Calculated properties

formula	symmetry	case	theory	remark	result
α-quartz SiO2(0001) with 9.7 geminal silanols per nm²	-	etch step (*O)2SiF(OH) + HF(g) + H2O(g) → (*O)2SiF2 + H2O(g) + H2O(g) (HF replacing OH, with H2O as the proton's relay), 1.44 nm² cell	HSE06-D3(BJ)//r2SCAN+rVV10	not checked against measurements	ΔE_ads of the co-adsorbed reactant pair (negative if favorable) -1.04 eV; overall reaction energy (isolated reactants to isolated products) 0.12 eV; relative energy of the adsorbed product state (separated reactants = 0) -0.94 eV; energy required to desorb both gaseous products 1.06 eV
gas-phase OA reaction Rh(C₂H₄)₂(acac) + SiH₂Cl₂ → Rh(SiH₂Cl)(C₂H₄)₂(acac)Cl	-	acac: acetylacetonate	transition-state theory with Eckart tunneling on PBE0-D3(BJ)//ωB97X-D3(BJ)	the same calculation in ωB97M-V missed its lab check on rates; part of the path wasn't followed, so the barrier may be higher; may be far slower at low pressure	log₁₀ of the rate coefficient in cm³ molecule⁻¹ s⁻¹ at 100 °C in the high-pressure limit -24.8; log₁₀ of the rate coefficient in cm³ molecule⁻¹ s⁻¹ at 200 °C in the high-pressure limit -22.8; log₁₀ of the rate coefficient in cm³ molecule⁻¹ s⁻¹ at 300 °C in the high-pressure limit -21.5; log₁₀ of the rate coefficient in cm³ molecule⁻¹ s⁻¹ at 400 °C in the high-pressure limit -20.6
molybdenum phosphide (MoP)	No. 187	Be diffusing interstitially	PBEsol on r2SCAN geometries	not checked against measurements	diffusion barrier along [001] 1.95 eV; upper bound on the 3D migration barrier 3.35 eV; solution energy at the highest saddle point, relative to bulk Be 3.23 eV
aluminum nitride (AlN)	No. 186	Se replacing N at a screw-type threading dislocation with a c-type Burgers vector, b = [0001], line direction [0001], lowest-energy core found, one defect every 10.0 Å along the line	HSE06 on r2SCAN geometries	the same calculation in r2SCAN missed its lab check in Si	Eb to the dislocation (q = +1, Eb > 0 attractive) 4.17 eV; Eb to the dislocation (q = 0, Eb > 0 attractive) 5.49 eV
CuAu-I ordered InGaAs₂	-	substitutional Ti impurity at the Ga site (Ti_Ga), net magnetization 0 μB (q = +1), 1 μB (q = 0)	DD-r2SCAN	-	trap level Et − Ev (+1/0) 0.33 eV; trap depth Ec − Et (+1/0) 0.32 eV
surface reaction AlH(CH₃)_ads → AlH_ads + CH₃_ads on NiAl(100), Al termination	-	-	optB88-vdW//rev-vdW-DF2	this method puts whole depositions too far uphill	reaction energy at infinite separation of the adsorbed species -0.27 eV
InGaZnO₄ (amorphous, surface OH: 6.9 nm⁻²)	-	band of the O-H stretch of hydrogen-bonded OH bonded to Ga and In (one mode per cell) at the reacting site before the step O-H* + AlMe3 → O-AlMe2* + CH4, cell covering 1.2 square nanometres	r2SCAN+rVV10	such values missed their lab check in r2SCAN+rVV10; one small patch, and a learned potential made the glass; rough for a hydrogen-bonded group	anharmonic wavenumber ν̃_anh (Morse approximation) 3111 cm-1
amorphous InGaZnO_x (In/Ga/Zn molar ratio 1/3/6)	-	In atom (bonded to 6 O at 2.15 to 2.28 Å), defect-free quenched configuration #5	LAK on r2SCAN geometries	such values missed their lab check, which had only other elements; a learned potential made the glass	¹¹⁵In C_Q 112 MHz
unsupported 10-cation-layer (110) film of zinc-blende GaN (space group F-43m)	-	hkl for a 4.5 × 4.5 × 4.5 Å cell, 2×2 in-plane cell, +3 HF per face per 57 Å²	r2SCAN+rVV10	not checked against measurements	vertical distance from cation layer 1 to cation layer 2, counted from the surface and averaged over the upper and lower faces 1.536 Å; vertical distance from cation layer 2 to cation layer 3, counted from the surface and averaged over the upper and lower faces 1.604 Å; vertical distance from cation layer 3 to cation layer 4, counted from the surface and averaged over the upper and lower faces 1.584 Å; vertical distance from cation layer 4 to cation layer 5, counted from the surface and averaged over the upper and lower faces 1.592 Å; vertical distance from cation layer 5 to cation layer 6, counted from the surface and averaged over the upper and lower faces 1.589 Å
gas-phase ion-pair formation e⁻ + AlMe2(OtBu) → AlMe(OtBu)⁺ + CH3⁻ + e⁻	-	-	CCSD(T)//ωB97X-D3(BJ)	not checked against measurements	thermodynamic threshold energy at 0 K 9.68 eV
a-InGaO (In:Ga = 1:1)	-	O atom (neighbours Ga at 2.01 Å (which has 5 O), Ga at 2.02 Å (5 O), In at 2.22 Å (6 O), In at 2.25 Å (4 O); 4.38 Å from the defect) at an O vacancy holding one H (charge 0; as H on metal; the missing O was bonded to 1 In and 2 Ga; nearest metals In at 2.1 Å, Ga at 2.1 Å, Ga at 2.2 Å, Ga at 3.1 Å and In at 3.4 Å)	LAK on r2SCAN geometries	a learned potential made the glass; this form is never the stable one in HSE06	l = 0 component of the spin population in the atom's PAW augmentation sphere 0.005 electrons; on-site p spin magnetisation within the PAW radius 0.055 electrons
Al	No. 225	interstitial H paired with Si substituting for Al, supercell of 108 sites, pair distance 4.36 Å, 1 shared host neighbour, H with 4 neighbouring Al	RPBE on rescaled r2SCAN geometries	not checked against measurements	E_bind (> 0 attractive, < 0 repulsive) 0.005 eV
F⁻-induced Si–Si bond scission in the silicon model cluster Si(OH)₃–SiH(SiH₃)₂ in water	-	associative pathway, 3 additional explicit waters, etchant concentration 1 mol/L	PBE0-D3(BJ)/SMD//B3LYP-D4	this method missed its lab check; the change with temperature is unreliable	log10 of the Eyring rate constant per bond (s⁻¹) at 80 °C and 1 M etchant 4.5
a-InGaO (In:Ga = 1:2)	-	Ga atom (with a share of the trapped electrons; neighbours O at 1.85, 1.92 and 2.00 Å; nearest metal Ga at 2.46 Å; 3.93 Å from the defect) at interstitial H (charge -1; as a hydroxyl; nearest metals In at 2.5 Å, In at 2.5 Å, Ga at 2.5 Å, Ga at 2.6 Å and In at 2.6 Å)	r2SCAN ΔSCF	not checked against measurements; a learned potential made the glass; metals trap two of the electrons, and in HSE06 such forms are almost never as stable as charge +1; without the cell's charged background, about 0.2 eV higher per unit of positive charge	EB(Ga 2p) − ⟨EB(Ga 2p, defect-free film)⟩ -0.57 eV
rutile GeO2	P42/mnm	Si on Ge's site next to a vacancy of Ge, charge -2, spin 1, about C1 symmetry, nucleus: O with 1 Si at 1.80 Å and 1 Ge at 1.93 Å, 4.16 Å from the atom with the most spin	PBEsol on HSE06 geometries	-	a_iso(¹⁷O) -14.3 MHz; ¹⁷O anisotropic HFCC A_aniso (A∥ = A_iso + 2A_aniso) -48.5 MHz; local spin population from Voronoi analysis 0.638 electrons
clean β-Ga₂O₃(010) slab	-	N atom (in C6H18HfN3; bonded to 2 C and Hf) of the adsorbed product of the step Hf(NMe2)4 → Hf(NMe2)3* + NMe2*, coverage = 0.73/nm2	r2SCAN ΔSCF on r2SCAN+rVV10 geometries	its lab check passed, but had no case like this; the surface is metastable, as it has a lower form; the product may have lower forms	N 1s binding energy (referenced to the vacuum level of the adsorbate-free surface, calibrated to one measured line) 403.89 eV
aqueous cleavage of the Si-As bond of SiF3-AsH2 (a cluster model of arsenic-doped silicon) by F⁻	-	associative pathway, 3 additional explicit waters, etchant concentration 1 mol/L	ωB97M-V/SMD//B3LYP-D4	this method missed its lab check	free-energy difference at 25 °C (first intermediate, an adduct, minus separated reactants) -19.3 kJ/mol; Gibbs free energy of TS2 (Si–O bond formation) relative to the separated reactants at 25 °C 1.0 kJ/mol; ΔG of the second intermediate vs. separated reactants (adduct, 25 °C) -7.3 kJ/mol; ΔG‡(TS3) relative to separated reactants (Si–As scission + 2 H transfers, 25 °C) 28.6 kJ/mol; G_rel of the product complex (25 °C, reference: infinitely separated reactants) -101.9 kJ/mol
interstitial O near the interface of amorphous SiO2 on amorphous InGaZnO4 (model 2)	-	5.2 Å into the amorphous InGaZnO4 from interface 2, bonded to 1 O at charge +2, bonded to 1 Si + 2 Zn at charge -2	HSE06	one site in one model; a metastable level; its depth differs with its charge; this method missed its lab check; includes rebonding	vertical transition level relative to the a-InGaZnO₄ valence band maximum, q = -1 → -2 3.54 eV; lattice relaxation energy following the vertical -1 → -2 transition 2.11 eV; ΔQ = (Σ mi ΔR_i²)^½ between charge states -1 and -2 16.2 amu^½ Å
c-In₂O₃	-	In vacancy next to a substitutional Ga impurity at the In site (V_In–Ga_In), at In sites with 6 O neighbors (average 2.19 Å) and 6 O neighbors (average 2.19 Å), spin moment 3 μB in the +2 charge state and 2 μB in the +1 charge state	r2SCAN	the same atoms are lower as another defect; the carrier changes its orbital on the way; the host also self-traps holes; such barriers missed their lab check, and real ones can be far lower	Eb,p (classical, CC diagram, q = +1 before capture) 0.05 eV
a-InGaO (In:Ga = 1:5)	-	O atom (of a hydroxyl; neighbours Ga at 1.85 Å (which has 4 O), In at 2.12 Å (6 O); H at 1.019 Å; 1.02 Å from the defect) at interstitial H (charge +1; as a hydroxyl; nearest metals Ga at 2.4 Å, Ga at 2.5 Å, In at 2.5 Å, Ga at 2.7 Å and Ga at 3.3 Å), broadening = 1 eV, energy calibrated to expt. ZnO peak	r2SCAN with a full core hole	not checked against measurements; a learned potential made the glass	O K-edge absorption intensity at the top of peak 1 of 3 (as a cross section) 0.62 Mb; O K-edge absorption cross section at the 2nd of 3 peaks 1.63 Mb; oxygen K-edge X-ray absorption cross section at peak 3 of 3 0.44 Mb
perovskite-type BaTiO₃ in which yttrium replaces 2 of the barium atoms and aluminum replaces 2 of the titanium atoms in 8 formula units	-	solid solution modeled by a single SQS, zero applied stress, Cm space group, a ≤ b ≤ c in pseudocubic notation	LDA	not checked against measurements; includes local shifts around the defects	mean polar displacement Δ_Ti along a 0.015 Å; mean Ti polar displacement along the b axis 0.015 Å; average c-axis polar displacement of titanium atoms 0.115 Å
transition state of the gas-phase ligand metathesis of WH₃Cl₂ with AlH₃ yielding WH₄Cl and AlH₂Cl	-	on the doublet potential energy surface, step 1 of 2	ωB97X-D3(BJ)	-	excess of spin-up over spin-down electrons on the first reactant's atoms 0.91
wurtzite AlN(0001) thin-film capacitor with its top and bottom Pt(111) electrodes shorted together	-	8 cation planes thick, fcc Pt strained to fit the film, abrupt single-domain model, with 1/3 H added for each outermost cation at its top interface, at the top electrode	r2SCAN+rVV10	this method missed its lab check; an electrode reconstructed; includes any change in the interface's bonding	ΔφBn on switching P from pointing toward the electrode to pointing away from it -0.02 eV; eff. screening length -0.001 Å
clean Si(111)(2×2), adatom–rest-atom model	-	C atom (in C2H6Ga; bonded to 3 H and Ga; one of 2 alike) of reacted GaMe3 (split into C2H6Ga (on Si) and CH3 (on Si)), coverage = 0.65/nm2	r2SCAN ΔSCF on r2SCAN+rVV10 geometries	its lab check passed, but had no case like this; the real surface's full reconstruction is left out; other products may be lower	C 1s binding energy (referenced to the vacuum level of the adsorbate-free surface, calibrated to one measured line) 288.70 eV
TiN(100) surface carrying 8.4 adsorbed sulfur atoms per nm², with no adsorbates beforehand	-	simulation cell with a 0.71 nm² cross-section parallel to the surface	r2SCAN+rVV10	a rebuilt layer, which a real surface needn't reach; from a provisional projection; the slab may be too thin	average ICOHP of the S-Ti bonds for added S coordinated to 3 Ti -3.13 eV; ICOBI_avg (S–Ti) for added S with 3 S–Ti bonds 0.67
AlH3(N(CH3)3) adsorbed on Al-terminated Al3Ti(110) precovered with 17.9 Ti per nm²	-	1.4 nm² cell	rev-vdW-DF2	the program warned about an electronic state; an adsorbed state may be short-lived; it may split as it lands	work-function difference between the surface with and without the adsorbate -0.67 eV; highest unscaled harmonic adsorbate frequency ω_max 3044 cm-1
the aqueous cleavage of the Si-Si bond of SiH(SiH3)2-SiH3 (a cluster model of silicon) by water	-	1 further explicit water, in pure water, direct path with no adduct	ωB97M-V/SMD//B3LYP-D4	this method missed its lab check; a structure keeps a stray imaginary mode	electronic energy of the transition state relative to the separated reactants (Si-O forms, Si-Si breaks and H transfer) 124.7 kJ/mol
gaseous SiH(NSi2H6)	-	name: (disilylamido)hydridosilicon	G0W0@ωB97X-D3(BJ)//ωB97X-D3(BJ)	-	EB of occupied level 1 (numbered from the HOMO, degenerate levels grouped) 9.0 eV; EB of occupied level 2 (numbered from the HOMO, degenerate levels grouped) 10.8 eV; EB of occupied level 3 (numbered from the HOMO, degenerate levels grouped) 12.3 eV; EB of occupied level 4 (numbered from the HOMO, degenerate levels grouped) 12.3 eV; EB of occupied level 5 (numbered from the HOMO, degenerate levels grouped) 12.8 eV; EB of occupied level 6 (numbered from the HOMO, degenerate levels grouped) 13.2 eV
the second transition state in the aqueous cleavage of the Si-C bond of Si(OH)3-CH3 (a cluster model of a low-k organosilicate) by acid hydrolysis with H3O⁺	-	1 further explicit water, etchant at 1 mol/L, dissociative path; at this point: H transfer	B3LYP-D4/C-PCM	-	Si–C(leaving group) distance 3.015 Å; modulus of the imaginary frequency ωi 253 cm-1
reactant complex of the gas-phase ligand exchange Nb((CH3)3CN)(N(CH3)2)3 + AlH(CH3)2 → NbH((CH3)3CN)(N(CH3)2)2 + Al(N(CH3)2)(CH3)2	-	2S+1 = 1	ωB97X-D3(BJ)	-	Nb–N distance (bond broken in the reaction) 1.96 Å; Mayer bond order (MBO) of the Nb–N bond cleaved during the reaction 1.06; Al–H distance (bond broken in the reaction) 1.69 Å; Mayer bond order (MBO) of the Al–H bond cleaved during the reaction 0.56; Nb–H distance (bond formed in the reaction) 2.08 Å; Mayer bond order (MBO) of the Nb–H bond created during the reaction 0.37
h-BN	-	N vacancy next to a substitutional Be impurity at the B site (V_N–Be_B), at the measured lattice, charge +1, spin 1/2, about Cs symmetry, nucleus: N with 3 B at 1.38 to 1.48 Å, 1.38 Å from the atom with the most spin, mean of 2 alike, the higher in isotropic coupling's size of 2 such	r2SCAN on HSE06 geometries	this charge is never the stable one; the sign means little, as η is near 1	¹⁴N quadrupole coupling constant e²qQ/h 0.55 MHz
amorphous InGaZnO_x (In/Ga/Zn molar ratio 2/1/3)	-	In atom (bonded to 5 O; to 6 O without the defect; 3.55 Å from the defect) at interstitial H (charge -1; as a hydroxyl; nearest metals Zn at 2.5 Å, In at 2.7 Å, Zn at 2.7 Å, Zn at 2.8 Å and In at 3.1 Å)	r2SCAN	such values missed their lab check, which had only other elements; a learned potential made the glass; metals trap two of the electrons, and in HSE06 such forms are almost never as stable as charge +1; includes a lasting rearrangement of the glass; the sign means little, as η is near 1	¹¹⁵In C_Q -222 MHz; quadrupole asymmetry parameter η 0.90